First-principles data

[RPBE//rev-vdW-DF2] the reaction SiClI3* → SiI3* + Cl* on Si-terminated tetragonal MoSi2(112) (remark: not checked against measurements; an adsorbate has partly split): ΔE of reaction with adsorbates at infinite separation = -0.58 eV
[RPBE//r²SCAN+rVV10] Si(001)-(2×1):H (H-capped apart from the reacting sites, first atom dimer-bonded to one Sb), reaction Cl* + H* → HCl(g) (recombinative desorption) at neighbouring atoms of two dimers in one row (Si-Cl and Si-H), no H on Sb, 2.36 nm² cell (remark: not checked against measurements): energy change of reaction, final state = separated products = 2.76 eV
[HSE06-D3(BJ)//r²SCAN+rVV10] amorphous Al2O3 with 7.2 OH per nm², reaction SiH3Me → SiH2Me* + H* (SiH3Me = methylsilane), 1.11 nm² cell (remark: not checked against measurements; one patch of a glass that a learned potential made; the slab has a lower form): reaction energy from the separated reactants to the adsorbed products = 0.28 eV
[r²SCAN+rVV10] bare (0001) face of ruthenium, reaction Ru(chd)(CO)3 → Ru(chd)(CO)2* + CO* (Ru(chd)(CO)3 = tricarbonyl(1,3-cyclohexadiene)ruthenium) at a full inhibitor layer of trimethoxy(propyl)silane (bound by Si(nPr)(OMe)3 → SiC6H15O3* + ½ H2; 1.9 per nm²), 1.57 nm² cell (remark: not checked against measurements; the inhibitors move aside, over an unknown barrier): reaction energy from the separated reactants to the adsorbed products = -2.53 eV
[r²SCAN on r²SCAN+rVV10 geometries] Si40O70 model of amorphous SiOₓ with x = 1.75, reaction Si-Si + H2O → Si-OH + H-Si of one molecule with one Si-Si bond, at one 2.29 Å bond picked for a low transition state and as typical, with the attacked Si bonded to 3 O and 1 Si, and the leaving Si to 3 O and 1 Si at angles of 100°, 109° and 120° to the bond (remark: the same calculation in r2SCAN+rVV10 missed its lab check on reaction energies; the glass is a bond-switching model): ΔE_rxn (vs. free molecule + empty glass, negative = favourable) = 0.33 eV
[r²SCAN+rVV10] amorphous HfO2 with 6.7 OH per nm², reaction C6H11O* + H2 → C6H12O + H* at a full inhibitor layer of 3-hexyne (bound by hexyne + H* → C6H11*; 2.5 per nm²), 1.19 nm² cell (remark: this method missed its lab check on layers' densities and losses; one patch of a glass that a learned potential made; the reference surface relaxed to a lower form): reaction energy from the separated reactants to the adsorbed products = 1.11 eV, ΔE_rxn (separated reactants → separated products) = 2.27 eV, gaseous product desorption energy = 1.16 eV
[RPBE//rev-vdW-DF2] reaction HI* → H* + I* on Ni/Si-terminated NiSi(010) (axes b < a < c) (remark: not checked against measurements): ΔE of reaction with adsorbates at infinite separation = -1.49 eV
[r²SCAN+rVV10//rev-vdW-DF2] CH3I* dissociation into CH3* and I* on the Si-terminated C49-TiSi2(021) surface (a < c < b) (remark: not checked against measurements): ΔE of reaction with adsorbates at infinite separation = -2.32 eV
[RPBE//rev-vdW-DF2] elementary step SiHF3* + * → SiF3* + H* on CoSi2(111) with Si termination (remark: not checked against measurements): ΔE of reaction with adsorbates at infinite separation = -0.68 eV
[optB88-vdW//rev-vdW-DF2] the reaction HCl* → Cl* + H* on Rh(111) precovered with 6.0 N per nm², 1.01 nm² cell (remark: not checked against measurements; the layer rearranges into a lower form than its reference; the layer has a lower arrangement that the search missed): ΔE of reaction with adsorbates at infinite separation = -0.55 eV
[rev-vdW-DF2] CH3CH(C)NCHCNC* → CH3CH(C)NCHC* + CN* on Ni(111) (remark: not checked against measurements): ΔE of reaction with adsorbates at infinite separation = -0.28 eV
[RPBE//rev-vdW-DF2] elementary step TaH(CH3)3Cl* + * → Ta(CH3)3Cl* + H* on Al3Ta(110) with Al termination (remark: this method puts whole depositions too far uphill): ΔE of reaction with adsorbates at infinite separation = 0.13 eV
[r²SCAN+rVV10] Co(0001) bearing 1.2 terrace Cl per nm², etch step *CoCl + *Cl → CoCl2(g) (the Co is an adatom, and takes Cl from the terrace), 0.84 nm² cell (remark: not checked against measurements; the open-shell product is less sure): reaction energy with the separated products as the final state = 3.28 eV, energy change on desorption of the gaseous product = 3.18 eV
[rev-vdW-DF2] the reaction Al(N(CH3)2)F2* → Al(N(CH3)2)F* + F* on Al-terminated γ-TiAl(110) (remark: this method puts whole depositions too far uphill): ΔE of reaction with adsorbates at infinite separation = 0.50 eV
[RPBE//r²SCAN+rVV10] Ti(0001) bearing 0.8 terrace Cl per nm², etch step *Ti + *Cl → TiCl(g) (the Ti is an adatom, and takes Cl from the terrace), 1.19 nm² cell (remark: not checked against measurements; its electronic state is in doubt; r2SCAN+rVV10's magnetism here may be an artefact; the open-shell product is less sure): reaction energy with the separated products as the final state = 3.98 eV, energy change on desorption of the gaseous product = 3.90 eV
[rev-vdW-DF2] CH3F* ⟶ CH3* + F* at the Ni-terminated (100) facet of δ-phase Ni2Si (lattice constants b < a < c) (remark: not checked against measurements): ΔE of reaction with adsorbates at infinite separation = -1.28 eV